{"compound": "ZnIn2", "space_group": "I4/mcm", "method": "PBEsol", "product of resistivity and electron mean free path along the c direction [10⁻¹⁶ Ω m²]": 8.224}
{"compound": "MgCoNi2C", "space_group": "P4/mmm", "method": "AM05", "DOS within ~0.2 eV of EF [states/eV per atom]": 0.692}
{"compound": "Ca3Tl3Se2SCl3", "space_group": "Cm", "method": "rVV10", "mh* (harmonic average over directions) [m_e]": 0.676, "shear modulus (VRH average) [GPa]": 12.35, "VRH Young's modulus [GPa]": 32.10, "highest zone-center phonon frequency of the computed cell [cm-1]": 234.2, "E_mix (ref. CaTlSeCl and CaTlSCl, both R3m) [meV per atom]": -0.090, "polycrystalline Poisson's ratio ν (Hill average)": 0.299}
{"compound": "V2Se3Te", "space_group": "P-6m2", "system": "on the lattice of Mo2Se3Te", "method": "PBEsol", "DOS within ~0.4 eV of EF [states/eV per atom]": 0.481, "spin polarisation near the Fermi level [%]": -27.56, "maximum site-projected spin moment [Bohr magnetons]": 1.265}
{"compound": "GaIn2As2Sb", "space_group": "P3m1", "method": "PBEsol", "V/N [Å³ per atom]": 28.5}
{"compound": "Mg2Ge4Te2SSe3", "space_group": "Cm", "method": "MACE-MPA-0 (machine-learned potential)", "V/N [Å³ per atom]": 24.5}
{"compound": "SnGe4", "space_group": "Imma", "method": "PBEsol", "remark": "without LO-TO splitting", "highest-frequency Γ mode without LO–TO splitting [cm-1]": 266}
{"compound": "CaMnCl6", "space_group": "C2", "method": "LDA", "maximum site-projected spin moment [Bohr magnetons]": 2.728}